Calculated properties

* Co at the Σ7 (21-30)[0001] STGB of Ru (hcp), solute in place of Ru, solute density per area 1.64 nm⁻²: r2SCAN min. Co-Ru interatomic distance, d_min 2.34 Å, net atomic charge of the Co solute from Bader analysis 0.18 e, expansion normal to the boundary relative to the clean boundary -0.07 Å